At the rev-vdW-DF2 level, the band of the torsion of OH bonded to Ge (2 modes per cell) on Ge(100)-(2×1), with one OH and one H on each dimer, and every OH on the same side of the row (1.3 nm² cell) (remark: not checked against measurements) shows an I<sub>IR</sub> per cell (E ⊥ surface) of 12 km/mol.
At the rev-vdW-DF2 level, the band of the umbrella of SiH3 bonded to Ge (2 modes per cell) at the reacting site after the step Si2H6(g) → SiH3* + SiH3* (at two bonded surface atoms (bare Ge and bare Ge)) on otherwise H-covered Si(110) (1.3 nm² cell) (remark: not checked against measurements; the product may have lower forms) shows an I<sub>IR</sub> per cell (E ⊥ surface) of 170 km/mol.
At the PBEsol level, the band of the bend of CH bonded to two C and Hf (the 2nd highest in wavenumber of 8 such; one mode per cell) at the reacting site after the step O-H* + Hf(MeCp)2Me(OMe) → O-Hf(MeCp)2(OMe)* + CH4 on hydroxylated α-Al2O3(0001), with 15.3 bridging OH per nm² (1.4 nm² cell) (remark: not checked against measurements; the product may have lower forms) shows an I<sub>IR</sub> per cell (E ⊥ surface) of 0.3 km/mol.
According to PBEsol, the band of the symmetric N-H stretch of NH2 bonded to Si (2 modes per cell) at the reacting site after the step N-H* + Hf(NEtMe)4 → N-Hf(NEtMe)3* + HNEtMe on (0001)-oriented β-Si<sub>3</sub>N<sub>4</sub> with 6.0 NH<sub>2</sub> and 6.0 NH surface species per nm² (supercell cross-section 1.5 nm²) (remark: not checked against measurements; the product may have lower forms; rough, from few k-points) has an infrared intensity per cell, sum of the two in-plane polarizations of 200 km/mol.
At the rev-vdW-DF2 level, the band of the O-H stretch of hydrogen-bonded OH bonded to Si (one mode per cell) at the reacting site after the step O-H* + InMe3 → O-InMe2* + CH4 on OH-terminated α-cristobalite SiO<sub>2</sub>(101) with 4.9 single Si-OH groups per nm² (supercell cross-section 1.6 nm²) (remark: not checked against measurements; the product may have lower forms) shows an I<sub>IR</sub> per cell (E ⊥ surface) of 6.6 km/mol.
According to r2SCAN+rVV10, the band of the antisymmetric deformation of SiH3 bonded to Si (mixed with the scissor of SiH2 bonded to two Si; 3 modes per cell) at the reacting site after the step Si2H6(g) → Si2H5* + H* (at the two atoms of one dimer (bare Si and bare Si)) on clean Si0.25Ge0.75(001)-2×1 (supercell cross-section 2.5 nm²) (remark: not checked against measurements; this method's intensities are noisy on Si and Ge, and weak ones by twofold or more; the product may have lower forms) has an I<sub>IR</sub> per cell (E ⊥ surface) of 65 km/mol.
According to PBEsol, the band of the skeletal bend at Hf bonded to F and six O (mixed with the skeletal bend at W bonded to five F and two O; Hf-O stretch of OH bonded to two Hf; the 3rd highest in wavenumber of 4 such; 2 modes per cell) at the reacting site after the step O-H* + WF6 → O-WF5* + HF on hydroxylated m-HfO<sub>2</sub>(-111) with 2.3 terminal and 2.3 bridging OH groups per nm² (supercell cross-section 1.3 nm²) (remark: not checked against measurements; the product may have lower forms; less sure, as it couples to atoms that were held) has an I<sub>IR</sub> per cell (E ⊥ surface) of 23 km/mol.
At the PBEsol level, the band of the O-H stretch of hydrogen-bonded OH bonded to two Ga (the 2nd highest in wavenumber of 4 such; 2 modes per cell) on hydroxylated (010) β-Ga<sub>2</sub>O<sub>3</sub> (OH coverage: 5.8 nm⁻² terminal, 5.8 nm⁻² bridging) (supercell cross-section 1.4 nm²) (remark: not checked against measurements) shows an I<sub>IR</sub> per cell (E ⊥ surface) of 150 km/mol.